DFT results

ZrTaSe₄ in P-3m1 was studied in PBE+D3(BJ), where its c-axis resistivity–mean free path product equals 423.6 10⁻¹⁶ Ω m².
Within PBEsol, LaRhSi₃ in I4mm is found to have a c-axis resistivity–mean free path product of 19.81 10⁻¹⁶ Ω m².